| Formula | System | Functional | Remark | Stable defect charge state q from VBM to CBM of Ge [e] |
|---|---|---|---|---|
| Ge dangling bond back-bonded to three Ge atoms, plus added OH, near the HfO2/Ge(001) interface | interface 2 (lower Ge(001) face in contact with HfO2), 0.6 Å into the Ge | hybrid DFT (HSE06) | one site in one model; shallow levels aren't counted; a lower structure may be missing; the passivant also bonds to other atoms; a nearby site is lower; a lower state of another sort isn't counted; its depth differs with its charge | 0.00 |